Calculated properties

* anatase TiO2 [#141], Ge incorporated on the Ti sublattice (Ge_Ti), net spin 1 μB at charge +1 and 0 μB at charge 0: hybrid DFT (HSE06) (remark: such values missed their lab check) ħω_eff, charge state q = +1, along the +1/0 configuration coordinate 39 meV, Franck–Condon shift dFC in charge state 0, from the geometry of charge state +1 1.49 eV, electron–phonon coupling strength (Huang–Rhys factor) in charge state 0, from the geometry of charge state +1 29, ħω_eff, charge state q = 0, along the +1/0 configuration coordinate 46 meV, full width at half maximum of the emission band at 0 K for electron capture at charge +1 0.65 eV
* bixbyite In2O3 [Ia-3], interstitial H next to interstitial O, net spin 1 μB at charge +2 and 0 μB at charge +1, in a metastable form at charge +1: hybrid DFT (HSE06) (remark: the pair isn't bound at some charges; such values missed their lab check) ħω_eff, charge state q = +2, along the +2/+1 configuration coordinate 32 meV, Franck–Condon shift dFC in charge state +1, from the geometry of charge state +2 1.53 eV, electron–phonon coupling strength (Huang–Rhys factor) in charge state +1, from the geometry of charge state +2 36, ħω_eff, charge state q = +1, along the +2/+1 configuration coordinate 39 meV
* rutile GeO2 [#136], Ga incorporated on the Ge sublattice (Ga_Ge), net spin 1 μB at charge 0 and 0 μB at charge -1: DD-r2SCAN (remark: such values missed their lab check) ħω_eff, charge state q = 0, along the 0/-1 configuration coordinate 39 meV, Franck–Condon shift dFC in charge state -1, from the geometry of charge state 0 1.49 eV, electron–phonon coupling strength (Huang–Rhys factor) in charge state -1, from the geometry of charge state 0 30, ħω_eff, charge state q = -1, along the 0/-1 configuration coordinate 43 meV, full width at half maximum of the emission band at 0 K for electron capture at charge 0 0.65 eV
* HfZrO4 [#7], Sr incorporated on the Hf sublattice (Sr_Hf), net spin 1 μB at charge -1 and 0 μB at charge -2: DFT (r2SCAN) (remark: one charge is never the lowest (negative U); such values missed their lab check) ħω_eff, charge state q = -1, along the -1/-2 configuration coordinate 27 meV, Franck–Condon shift dFC in charge state -2, from the geometry of charge state -1 1.39 eV, electron–phonon coupling strength (Huang–Rhys factor) in charge state -2, from the geometry of charge state -1 38, ħω_eff, charge state q = -2, along the -1/-2 configuration coordinate 32 meV, full width at half maximum of the emission band at 0 K for electron capture at charge -1 0.61 eV
* beta-Si3N4 [#176], Hf–vacancy defect pair (Hf_Si–Vac_N), on the N site with 3 Si neighbours at a mean 1.73 Å, net spin 1 μB at charge +2 and 0 μB at charge +1: hybrid DFT (HSE06) (remark: one charge is never the lowest (negative U); one vibration describes it poorly; such values missed their lab check) ħω_eff, charge state q = +2, along the +2/+1 configuration coordinate 22 meV, electron–phonon coupling strength (Huang–Rhys factor) in charge state +1, from the geometry of charge state +2 46, ħω_eff, charge state q = +1, along the +2/+1 configuration coordinate 34 meV, full width at half maximum of the emission band at 0 K for electron capture at charge +2 0.47 eV
* cubic Sc2O3 [Ia-3], Mg on Sc's site, on the Sc site with 6 O neighbours at a mean 2.12 Å, net spin 2 μB at charge +1 and 1 μB at charge 0: hybrid DFT (HSE06) (remark: the same atoms are lower as another defect; such values missed their lab check) ħω_eff, charge state q = +1, along the +1/0 configuration coordinate 40 meV, Franck–Condon shift dFC in charge state 0, from the geometry of charge state +1 1.36 eV, electron–phonon coupling strength (Huang–Rhys factor) in charge state 0, from the geometry of charge state +1 26, ħω_eff, charge state q = 0, along the +1/0 configuration coordinate 48 meV
* α-quartz SiO2 [#154], C–Ge defect pair (C_Si–Ge_Si), net spin 1 μB at charge +1 and 0 μB at charge 0: HISS (remark: one vibration describes it poorly; such values missed their lab check) ħω_eff, charge state q = +1, along the +1/0 configuration coordinate 28 meV, electron–phonon coupling strength (Huang–Rhys factor) in charge state 0, from the geometry of charge state +1 42, ħω_eff, charge state q = 0, along the +1/0 configuration coordinate 71 meV, full width at half maximum of the emission band at 0 K for electron capture at charge +1 0.54 eV
* wurtzite ZnO [P63mc], vacancy of Zn next to interstitial H, net spin 2 μB at charge +1 and 1 μB at charge 0: hybrid DFT (HSE06) (remark: such values missed their lab check) ħω_eff, charge state q = +1, along the +1/0 configuration coordinate 22 meV, Franck–Condon shift dFC in charge state 0, from the geometry of charge state +1 0.76 eV, electron–phonon coupling strength (Huang–Rhys factor) in charge state 0, from the geometry of charge state +1 24, ħω_eff, charge state q = 0, along the +1/0 configuration coordinate 26 meV
* Si, Ge–In defect pair (Ge_Si–In_Si), net spin 1 μB at charge 0 and 0 μB at charge -1: DD-r2SCAN (remark: such values missed their lab check) ħω_eff, charge state q = 0, along the 0/-1 configuration coordinate 21 meV, Franck–Condon shift dFC in charge state -1, from the geometry of charge state 0 0.12 eV, electron–phonon coupling strength (Huang–Rhys factor) in charge state -1, from the geometry of charge state 0 4.3, ħω_eff, charge state q = -1, along the 0/-1 configuration coordinate 28 meV, full width at half maximum of the emission band at 0 K for electron capture at charge 0 0.15 eV
* zinc-blende GaAs [F-43m], Ga on As's site next to interstitial H, net spin 0 μB at charge +1 and 1 μB at charge 0: DD-r2SCAN (remark: the spin is unsure; such values missed their lab check) ħω_eff, charge state q = +1, along the +1/0 configuration coordinate 10 meV, Franck–Condon shift dFC in charge state 0, from the geometry of charge state +1 0.39 eV, electron–phonon coupling strength (Huang–Rhys factor) in charge state 0, from the geometry of charge state +1 20, ħω_eff, charge state q = 0, along the +1/0 configuration coordinate 19 meV, full width at half maximum of the emission band at 0 K for electron capture at charge +1 0.22 eV
* orthorhombic HfO2 [#29], O self-interstitial (O_i), net spin 0 μB at charge +2 and 1 μB at charge +1, in a metastable form at charge +2: hybrid DFT (HSE06) (remark: one charge is never the lowest (negative U); one vibration describes it poorly; such values missed their lab check) ħω_eff, charge state q = +2, along the +2/+1 configuration coordinate 52 meV, electron–phonon coupling strength (Huang–Rhys factor) in charge state +1, from the geometry of charge state +2 170, ħω_eff, charge state q = +1, along the +2/+1 configuration coordinate 25 meV, full width at half maximum of the emission band at 0 K for electron capture at charge +2 0.98 eV
* GaN, Be–vacancy defect pair (Be_Ga–Vac_N), net spin 1 μB at charge +1 and 0 μB at charge 0: DFT (r2SCAN) (remark: one charge is never the lowest (negative U); such values missed their lab check) ħω_eff, charge state q = +1, along the +1/0 configuration coordinate 21 meV, Franck–Condon shift dFC in charge state 0, from the geometry of charge state +1 0.91 eV, electron–phonon coupling strength (Huang–Rhys factor) in charge state 0, from the geometry of charge state +1 33, ħω_eff, charge state q = 0, along the +1/0 configuration coordinate 24 meV, full width at half maximum of the emission band at 0 K for electron capture at charge +1 0.41 eV
* ceria (CeO2) [Fm-3m], vacancy of O, net spin 1 μB at charge +1 and 2 μB at charge 0: hybrid DFT (HSE06) (remark: such values missed their lab check) ħω_eff, charge state q = +1, along the +1/0 configuration coordinate 58 meV, Franck–Condon shift dFC in charge state 0, from the geometry of charge state +1 0.65 eV, electron–phonon coupling strength (Huang–Rhys factor) in charge state 0, from the geometry of charge state +1 12, ħω_eff, charge state q = 0, along the +1/0 configuration coordinate 52 meV
* tetragonal SrTiO3 [I4/mcm], vacancy of Ti, net spin 0 μB at charge -2 and 1 μB at charge -3, in a metastable form at charge -2: DD-r2SCAN (remark: one charge is never the lowest (negative U); one vibration describes it poorly; depends on the cell's size; may include a distortion of the host itself; such values missed their lab check) ħω_eff, charge state q = -2, along the -2/-3 configuration coordinate 60 meV, ħω_eff, charge state q = -3, along the -2/-3 configuration coordinate 26 meV
* cubic CaF2 [#225], F self-interstitial (F_i), net spin 1 μB at charge 0 and 0 μB at charge -1: hybrid DFT (HSE06) (remark: such values missed their lab check) ħω_eff, charge state q = 0, along the 0/-1 configuration coordinate 41 meV, Franck–Condon shift dFC in charge state -1, from the geometry of charge state 0 2.77 eV, electron–phonon coupling strength (Huang–Rhys factor) in charge state -1, from the geometry of charge state 0 67, ħω_eff, charge state q = -1, along the 0/-1 configuration coordinate 38 meV, full width at half maximum of the emission band at 0 K for electron capture at charge 0 0.91 eV
* rhombohedral perovskite LaAlO3, Al vacancy defect (Vac_Al), net spin 1 μB at charge 0 and 0 μB at charge -1: DFT (r2SCAN) (remark: the same atoms are lower as another defect; one charge is never the lowest (negative U); the spin is unsure; such values missed their lab check) ħω_eff, charge state q = 0, along the 0/-1 configuration coordinate 19 meV, Franck–Condon shift dFC in charge state -1, from the geometry of charge state 0 1.30 eV, electron–phonon coupling strength (Huang–Rhys factor) in charge state -1, from the geometry of charge state 0 41, ħω_eff, charge state q = -1, along the 0/-1 configuration coordinate 27 meV, full width at half maximum of the emission band at 0 K for electron capture at charge 0 0.49 eV